Hf2N2O in C2/c, -2% biaxial strain in the (001) plane / r²SCAN / volume: 12.1 Å³/atom
tetragonal TiSrO3 in I4/mcm / r²SCAN / formation energy: -3.46 eV/atom [measured: TiSrO3 (perovskite, Pm-3m): formation enthalpy = -397 kcal/mol (298 K)]
TaWS4, sheet / r²SCAN / density of states within about 0.2 eV of the Fermi level: 0.371 states/eV per atom
alpha-SnO, (001) in-plane biaxial strain of +1.6%, no out-of-plane cell relaxation / PBE+D3(BJ) / energy relative to the unstrained cell: 4.180 meV/atom / mean in-plane stress, positive in tension: 2.632 GPa
Co2Ni3Si10 in C2/m, -1% biaxial strain in the (001) plane / LDA / density of states within about 0.4 eV of the Fermi level: 0.183 states/eV per atom
GeSi7 in Amm2 / PBEsol / lowest optical phonon at the zone centre (negative if imaginary): 86.07 cm⁻¹
B2 HgLu / PBE / bulk modulus: 71 GPa
cristobalite-type BPO4 in I-4 / BLYP / elastic constant C33: 160.1 GPa / elastic constant C44: 63.97 GPa / Poisson's ratio (Hill average): 0.115 / longitudinal speed of sound in a polycrystal: 7.374 km/s / transverse speed of sound in a polycrystal: 4.865 km/s / elastic Debye temperature: 705.9 K